First-principles data

According to r²SCAN+rVV10, H2 adsorbed on amorphous WO3 with 4.1 OH per nm² (a model of tungsten's native oxide), carrying the product of MoF6 → MoF5* + F* (1.46 nm² cell) (remark: one patch of a glass that a learned potential made; the precursor's own reaction is doubtful) has an adsorption-induced change in cell dipole moment, positive with the positive end outward of 0.04 e Å, a ΔZPE for adsorption of 0.07 eV and a harmonic entropy change of adsorption, ΔS_ads(250 °C, 1 bar) of -83 J/(mol K).
According to optB88-vdW//r²SCAN+rVV10, the reaction O-H* + Ru(tmm)(CO)3 → O-Ru(CO)3(tmm·H)* (Ru(tmm)(CO)3 = tricarbonyl(trimethylenemethane)ruthenium) at a full inhibitor layer of phenol (bound by phenol + OH* → C6H5O* + H2O; 4.1 per nm²), less one molecule per cell, on non-crystalline SiO2 with 4.1 surface OH groups per square nanometer (1.45 nm² cell) (remark: not checked against measurements; from a constrained structure, not a true saddle; one patch of a glass that a learned potential made; the slab has a lower form) has a transition-state energy referenced to the reactants at infinite separation of 1.07 eV, a transition-state energy relative to the adsorbed state of 1.88 eV and a shift of the transition-state energy by the inhibitor, inhibited less uninhibited surface, each at its best site of 1.17 eV.
According to transition-state theory on optB88-vdW//r²SCAN+rVV10, the reaction Ru(acac)2(CO)2 → RuC12H14O6* (in which the surface's Si-N bond parts; Ru(acac)2(CO)2 = bis(acetylacetonato)dicarbonylruthenium) on amorphous Si3N4 with 4.3 NH2 and 4.3 NH per nm² (2.33 nm² cell, gas at 10 Pa) (remark: r2SCAN+rVV10 missed its lab check on sticking probabilities; its edge-sharing tetrahedra may be unusually reactive; one patch of a glass that a learned potential made; the slab has a lower form) has an Arrhenius activation energy for reaction from the adsorbed state (250 °C) of 1.37 eV, a log10 of the rate constant from the adsorbed state in s⁻¹ at 250 °C of -2.2, a log10 of the rate constant of the reverse reaction in s⁻¹ at 250 °C of 0.2 and a log10 of the forward rate per site in s⁻¹ at 250 °C, ignoring the reverse reaction of -7.1.
At the transition-state theory on r²SCAN+rVV10 level, the reaction Ru(EtCp)2 → C14H17Ru* + H* (by C-H scission, on the surface's metal atoms; Ru(EtCp)2 = bis(ethylcyclopentadienyl)ruthenium) at a full inhibitor layer of butanethiol (bound by BuSH → C4H9S* + ½ H2; 5.3 per nm²) on W(110) + (2×1)-O(3-fold hollow) at θ = 1/2 (1.70 nm² cell, gas at 10 Pa) (remark: not checked against measurements; from a constrained structure, not a true saddle; with estimated vibrations) shows an Arrhenius activation energy for reaction from the adsorbed state (250 °C) of 6.74 eV, a log10 of the first-order pre-exponential factor for reaction of the adsorbed species in s⁻¹ at 250 °C of 13.5, a log10 of the rate constant from the adsorbed state in s⁻¹ at 250 °C of -51.4 and a log10 of the reaction probability at 250 °C of -64.5.
At the transition-state theory on r²SCAN+rVV10 level, the reaction Hf(NMe2)4 → Hf(NMe2)3* + NMe2* (Hf(NMe2)4 = tetrakis(dimethylamido)hafnium) at a full inhibitor layer of butanethiol (bound by BuSH → C4H9S* + ½ H2; 5.9 per nm²), less one molecule per cell, on bare Cu(100) (1.01 nm² cell, gas at 10 Pa) (remark: not checked against measurements; a surface atom is drawn up, over an unknown barrier; from a constrained structure, not a true saddle; its electronic state is in doubt; the final products' energy is unknown; the reference layer relaxed to a lower form; with estimated vibrations) shows a base-10 logarithm of the per-site net rate in s⁻¹ at 150 °C, assuming no competing reactions of -51.8, a base-10 logarithm of the per-site net rate in s⁻¹ at 250 °C, assuming no competing reactions of -43.0 and a base-10 logarithm of the per-site net rate in s⁻¹ at 350 °C, assuming no competing reactions of -36.9.
According to transition-state theory on ωB97M-V//r²SCAN+rVV10, the reaction [C2H4S2]H* + HfCl4 → [C2H4S2]HfCl3* + HCl at a full inhibitor layer of 1,2-ethanedithiol (bound by ethanedithiol + OH* → C2H5S2* + H2O; 3.3 per nm²), less one molecule per cell, on non-crystalline HfO2 with 6.7 surface OH groups per square nanometer (1.19 nm² cell, gas at 10 Pa) (remark: not checked against measurements; one patch of a glass that a learned potential made; with estimated vibrations) has a log10 of the rate constant from the adsorbed state in s⁻¹ at 250 °C of 0.0.
According to transition-state theory on r²SCAN+rVV10, the reaction MoO2Cl2 → MoO2Cl* + Cl* at a full inhibitor layer of butanoic acid (bound by nPrCOOH → C4H7O2* + ½ H2; 5.6 per nm²) on TiN(100) (clean surface) (1.78 nm² cell, gas at 10 Pa) (remark: not checked against measurements; from a constrained structure, not a true saddle; its electronic state is in doubt; the adsorbed precursor is ionized, so this holds only at about one per cell; the final products' energy is unknown; with estimated vibrations) has a base-10 logarithm of the per-site net rate in s⁻¹ at 250 °C, assuming no competing reactions of -25.6, a base-10 logarithm of the per-site net rate in s⁻¹ at 400 °C, assuming no competing reactions of -20.4 and a base-10 logarithm of the per-site net rate in s⁻¹ at 550 °C, assuming no competing reactions of -17.0.
According to transition-state theory on rev-vdW-DF2//r²SCAN+rVV10, the reaction O-H* + Ru(tmm)(CO)3 → O-Ru(CO)3(tmm·H)* (Ru(tmm)(CO)3 = tricarbonyl(trimethylenemethane)ruthenium) at a full inhibitor layer of (dimethylamino)trimethylsilane (bound by SiMe3(NMe2) + H* → SiC3H9* + C2H7N; 2.8 per nm²), less one molecule per cell, on wurtzite CoO(0001) with 5.7 bridging OH per nm² (a model of cobalt's native oxide) (1.40 nm² cell, gas at 10 Pa) (remark: not checked against measurements; the product can fall back, so it assumes a further step that takes 1 s; this method nearly closes the oxide's gap; with estimated vibrations) has a base-10 logarithm of the per-site net rate in s⁻¹ at 150 °C, assuming no competing reactions of -13.0, a base-10 logarithm of the per-site net rate in s⁻¹ at 250 °C, assuming no competing reactions of -11.7 and a base-10 logarithm of the per-site net rate in s⁻¹ at 350 °C, assuming no competing reactions of -12.0.